Computed values

At the RPBE ΔSCF on r2SCAN+rVV10 geometries level, a surface Ti atom (bonded to 5 N, and to S of the adsorbate; 0.1 Å below the adsorbate-free surface's top heavy atom) beside intact adsorbed BuSH on TiN(100) (clean surface) (adsorption density 0.86 nm⁻²) (remark: its lab check passed, but had no case like this) shows a XPS chemical shift of Ti 2p3/2 from the substrate component of 0.05 eV.
According to r2SCAN ΔSCF on r2SCAN+rVV10 geometries, a surface Ti atom (bonded to 8 Si, and to C of the adsorbate; level with the adsorbate-free surface's top heavy atom) beside intact adsorbed C2H6 on bare C54-TiSi2(001) (coverage 0.64 per nm²) (remark: its lab check passed, but had no case like this; the thin slab distorts; the surface is metastable, as it has a lower form) has a XPS chemical shift of Ti 2p3/2 from the substrate component of 0.54 eV, a Ti 2p3/2 CLS in the initial-state approximation, relative to the substrate peak of 0.92 eV and a ΔBE_final(Ti 2p3/2) vs. substrate peak of -0.38 eV.
According to HSE06 ΔSCF on r2SCAN+rVV10 geometries, a Ti atom (in Cl2Ti; bonded to 2 Cl, and to 2 O of the surface) of the adsorbed product of the step O-H* + O-TiCl3* → (O)2TiCl2* + HCl (earlier: TiCl4 binds at O-H and loses Cl as HCl) on surface-hydroxylated anatase TiO2(001) (4.7 OH_t/nm²) (adsorption density 0.78 nm⁻²) (remark: its lab check passed, but had no case like this; the real surface's full reconstruction is left out; the product may have lower forms; less sure for a transition metal in a compound) has a XPS chemical shift of Ti 2p3/2 from the substrate component of -0.57 eV.
At the RPBE ΔSCF on r2SCAN+rVV10 geometries level, a Ti atom (bonded to 4 O) of gaseous tetraethoxotitanium (Ti(OEt)4) (molecule in isolation) (remark: less sure for a transition metal in a compound) shows a Ti 2p3/2 chemical shift referenced to the titanium atom bonded to 4 Cl in the free TiCl4 molecule of -2.43 eV.